Task: estimate the HSE06-D3//r2SCAN+rVV10 result for BF3 adsorbed on fluorinated bixbyite In2O3(111), with 3.4 bridging F per nm² (coverage 0.56 per nm², intact) (remark: not checked against measurements).
Answer: Ead (negative values indicate attraction to the surface) -1.69 eV

Q: What does HSE06 + one-dimensional multiphonon theory give for the (v_O–Ge_Al) defect complex in sapphire (Al₂O₃) (net magnetization 0 μB (q = +3), 1 μB (q = +2), metastable geometry for q = +3) (remark: one charge is never the lowest (negative U); the pair isn't bound at some charges; the repulsion is overstated; such values missed their lab check badly, and real capture can be far faster)?
A: The direct multiphonon-emission cross section for valence-band hole capture at 300 K, q = +2 is 1.2e-22 cm², the direct multiphonon-emission cross section for valence-band hole capture at 150 K, q = +2 is 2.4e-24 cm², the direct multiphonon-emission cross section for valence-band hole capture at 450 K, q = +2 is 8.4e-22 cm², the Cp (300 K, direct multiphonon capture, defect charge q = +2 before capture) is 9.6e-16 cm³/s and the Ea of the hole-capture cross-section σp(T) around 300 K (initial charge state q = +2) is 0.13 eV.

Task: estimate the r2SCAN result for polar orthorhombic (space group No. 29) Hf₀.₅Zr₀.₅O₂ with Ca on 3.12% of cation sites, compensating V_O on 1.56% and uncompensated V_O on 1.56% of O sites (σ = 0, Zr₁₆Hf₁₅CaO₆₂ SQS (one configuration), monodomain, direction 1 = longest axis, direction 3 = +P defined from the fluorite structure) (remark: not checked against measurements).
Answer: piezoelectric coefficient d33 -1.2 pm/V, piezoelectric coefficient d31 -2.4 pm/V, piezoelectric coefficient d32 -2.0 pm/V, piezoelectric coefficient d15 -0.7 pm/V, piezoelectric coefficient d24 9.8 pm/V and effective piezoelectric coefficient d33,f of a clamped film along c -2.52 pm/V

Task: estimate the rev-vdW-DF2 result for the reaction AlH3(N(CH3)3)* → AlH2(N(CH3)3)* + H* on Al/Sc-terminated Al3Sc(111) precovered with 2.5 (MeCp) per nm² (slab cell with a surface area of 2.03 nm²) (remark: the surface itself rearranges; may include a further rebuilding of the surface).
Answer: breaking Al-H bond distance at the TS 2.29 Å, ν_imag of the transition state (magnitude, slab frozen) 241 cm-1, transition-state net Bader charge of the adsorbate -0.60 e and ΔE_ZPE‡ for the forward reaction -0.05 eV

Task: estimate the HSE06 on r2SCAN geometries result for an O atom (bonded to 2 Ga and 1 Zn; 2.80 Å from the defect) at interstitial H (charge +1; as a hydroxyl; nearest metals Ga at 2.3 Å, Zn at 2.4 Å, Zn at 2.4 Å, Ga at 2.7 Å and Zn at 2.7 Å) in a-InGaZnO (In:Ga:Zn = 1:3:2) (remark: such values missed their lab check; a learned potential made the glass).
Answer: ¹⁷O NMR quadrupolar coupling parameter C_Q 6.54 MHz

Task: estimate the DD-r2SCAN result for Ta_Ga in CuAu-I ordered InGaAs₂ [P4̄m2, tetragonal] (total spin moment of 0 μB in the +2 charge state and 1 μB in the +1 charge state) (remark: such values missed their lab check).
Answer: relaxation energy in charge state +2, from the equilibrium geometry of charge state +1 0.12 eV, Huang–Rhys factor in charge state +2, starting from the geometry of charge state +1 5.9, effective phonon energy at charge +2, +2/+1 configuration coordinate 20 meV, relaxation energy in charge state +1, from the equilibrium geometry of charge state +2 0.12 eV, Huang–Rhys factor in charge state +1, starting from the geometry of charge state +2 5.8 and effective phonon energy at charge +1, +2/+1 configuration coordinate 20 meV

Task: estimate the rev-vdW-DF2 result for O-precovered Ir(111) (9.7 O per nm²) with adsorbed OOH (slab cell with a surface area of 1.03 nm²) (remark: the layer rearranges into a higher form than its reference, and a lower one may exist; the search may have missed a lower arrangement of the layer).
Answer: sum of net atomic Bader charges over the adsorbate -0.32 e, work function change upon adsorption, ΔΦ -0.04 eV and highest-frequency harmonic mode of the adsorbate 3513 cm-1

Task: estimate the PBEsol at r2SCAN's lattice result for the (Nᵢ–P_Si) defect complex in 4H-SiC (4H polytype, charge +1, C1 symmetry, local vibrational mode: the 3rd highest of 4) (remark: may lie within the host's longitudinal optical band).
Answer: harmonic frequency ω 984 cm-1

Q: What does HISS give for Cd_Ga in beta-Ga₂O₃ [C2/m, monoclinic] (at the Ga site with 6 O neighbors (average distance 2.00 Å), spin moment 1 μB in the 0 charge state and 0 μB in the -1 charge state) (remark: the host also self-traps holes; from an extrapolated curve; such barriers missed their lab check, and real ones can be far lower)?
A: The classical activation energy for hole capture at charge -1, from the CC diagram is 0.08 eV.

Q: What does r2SCAN molecular dynamics give for one impact of a neutral 25 eV Ar atom on bare Si(100), with buckled dimers (p(2×2)) (incident at 75° from the normal, on a line that passes 0.90 Å from Si at the top and 1.96 Å from Si 0.7 Å below the top, slab at 0 K) (remark: not checked against measurements; one trajectory, not a mean)?
A: The post-relaxation number of broken bonds between the remaining slab atoms is 0.00.

Q: What does B3LYP-D4/C-PCM give for the second intermediate in the F⁻-mediated aqueous cleavage of the Si-Si bond of the silicon model cluster Si(SiH₃)F₂-SiH₃ (6 further explicit waters, etchant at 1 mol/L, associative path; at this point: with the bond broken and a new group on the center)?
A: The interatomic distance r(Si-Si) for the bond to the departing group is 4.597 Å, the Si–O bond distance (new bond) is 1.720 Å and the angle between the newly formed bond and the leaving-group bond is 67 °.

Task: estimate the PBEsol on rescaled r2SCAN geometries result for the Cl-O pair (Cl off-centre on a vacant Al site and interstitial O) in CuAl₂ [I4/mcm, tetragonal] (θ phase, 96-atom host supercell) (remark: not checked against measurements; the lone Cl has another site of nearly the same energy; may include binding to the vacancy beside Cl; only an order of magnitude, with no vibrational entropy).
Answer: common logarithm of the equilibrium pair formation constant at 100 °C (pairs over the product of unbound solutes, each normalised per host atom, at infinite dilution) 5.7 and common logarithm of the equilibrium pair formation constant at 400 °C (pairs over the product of unbound solutes, each normalised per host atom, at infinite dilution) 3.4